{"formula": "a-InGaO (In:Ga = 3:1)", "case": "O atom (neighbours Ga at 1.90 Å (which has 5 O), In at 2.12 Å (5 O), In at 2.18 Å (6 O)), defect-free, quenched sample 8, 1 eV broadening, energy scale calibrated to ZnO's measured peak", "xc": "LAK with a full core hole on r2SCAN geometries", "remark": "such values missed their lab check; a learned potential made the glass", "O K-edge onset energy (σ = 0.25 Mb) [eV]": 531.84, "centroid energy of the O K-edge absorption spectrum between 528 and 548 eV [eV]": 538.28, "X-ray absorption peak energy Ep (O K edge, 1st of 4 peaks) [eV]": 533.7, "E_peak (O K-edge XAS, 2nd of 4 peaks) [eV]": 536.0, "O K-edge absorption peak energy (3rd of 4 peaks) [eV]": 539.6, "O K-edge XANES peak energy (peak 4 of 4) [eV]": 543.5}
{"formula": "α-cristobalite SiO2(101) with a single-silanol density of 4.9 nm⁻²", "case": "band of the scissor of CH2 bonded to C and Ru (mixed with the C-C stretch of CH2 bonded to C and Ru; antisymmetric deformation of CH3 bonded to C; 2 modes per cell) at the reacting site after the step O-H* + Ru(EtCp)(dmpd) → O-Ru(dmpd)* + EtCpH (dmpd = 2,4-dimethylpentadienyl), 1.6 nm² cell", "xc": "rev-vdW-DF2", "remark": "such values missed their lab check in r2SCAN+rVV10; the product may have lower forms", "intensity-weighted harmonic frequency ΣI_iω_i/ΣI_i [1/cm]": 1472}